| crystal | symmetry | case | theory | computed smallest direct gap [eV] |
|---|---|---|---|---|
| Mo4S5Se3 | Pm, monoclinic | -0.8% biaxial strain in the (001) plane | GFN1-xTB (tight binding) | 1.593 |